Computed values

When Mn2CoAl (F-43m) (-1% uniaxial strain along [001]) is calculated with DFT-PBEsol (remark: doubtful), the lowest optical phonon at the zone centre (negative if imaginary) is 257.6 cm⁻¹.
We ran HISS on tetragonal Hf2Ge (I4/mcm) ((001) biaxial strain, ε = -2%) and found that its lowest optical phonon at the zone centre (negative if imaginary) is 92.16 cm⁻¹.
When Cs2Sr2PBi (P4mm) (+1.5% biaxial strain in the (100) plane) is calculated with DFT-PBEsol, the lowest optical phonon at the zone centre (negative if imaginary) is 21.39 cm⁻¹.
When tetragonal Be2SSe (I-42d) (pressure: 8 GPa) is calculated with DFT-r2SCAN, the lowest optical phonon at the zone centre (negative if imaginary) is 167.3 cm⁻¹, the mean electronic relative permittivity is 5.418, the long-wavelength refractive index (mean over directions) is 2.328 and the birefringence (extraordinary less ordinary index) is 0.000.